Calculated properties

Antimony at a substitutional site in cubic C [Fd-3m] (charge 0, spin 1/2, about C3v symmetry, nucleus: Sb with 7 C at 1.87 to 2.58 Å, part of the defect and with the most spin) was studied in PBEsol on HSE06 geometries (remark: the cell is far too small for this state), where its ¹²¹Sb quadrupolar coupling constant C<sub>Q</sub> equals 35.6 MHz and its ∫(ρ↑ − ρ↓) dV over the atom's Voronoi cell equals 0.044 electrons.